First-principles data

At the RPBE on r2SCAN geometries level, Si migration by the vacancy mechanism in ZrC [Fm-3m] (on Zr's site, paired with a vacancy of Zr) (remark: the same calculation in r2SCAN missed its lab check; a lower path may be missing) shows an extrinsic diffusion activation energy (fixed vacancy concentration) of 1.72 eV.

According to RPBE on r2SCAN geometries, vacancy-assisted Mn migration in MoSi$_2$ [I4/mmm] (on the Mo sublattice, in a pair with one Mo vacancy) (remark: the same calculation in r2SCAN missed its lab check; may not be converged with the cell's size; an upper bound; a lower path may be missing) has an extrinsic diffusion activation energy (fixed vacancy concentration) of 5.69 eV.